Calculated properties

Q: What does PBE give for BiCoPr (#62)?
A: The formation energy from the elements is -0.34 eV per atom.

Task: estimate the PBE result for SnCdO2 (#99) (remark: doubtful: it includes the strain energy of another functional's geometry).
Answer: formation energy from the elements -0.96 eV per atom

Q: What does PBE+D3(BJ) give for Mo2S3Te (#44)?
A: The formation energy from the elements is -0.79 eV per atom.

Task: estimate the revPBE result for L12 Pd3V.
Answer: formation energy from the elements -0.23 eV per atom

Task: estimate the MACE-MPA-0 (machine-learned potential) result for wurtzite beryllium selenide.
Answer: formation energy from the elements -0.80 eV per atom

Task: estimate the PBEsol result for La2AlRuSe6 (P4/mmm) (remark: doubtful: it includes the strain energy of another functional's geometry).
Answer: formation energy from the elements -0.96 eV per atom

Q: What does LDA give for AlGa5As6 (#8) (remark: doubtful: it includes the strain energy of another functional's geometry)?
A: The formation energy from the elements is -0.35 eV per atom.

Q: What does LDA give for MoTaN2 (#123)?
A: The formation energy from the elements is -0.92 eV per atom.

Q: What does PBE give for FeYGe3 (#65)?
A: The formation energy from the elements is -0.43 eV per atom.

Task: estimate the PBE result for CdHgSeTe (#160).
Answer: formation energy from the elements -0.36 eV per atom

Q: What does SevenNet-0 (machine-learned potential) give for HfSi3C4 (#156)?
A: The formation energy from the elements is -0.21 eV per atom.

Q: What does PBE give for Al5BN6 (R3) (remark: doubtful: it includes the strain energy of another functional's geometry)?
A: The formation energy from the elements is -1.24 eV per atom.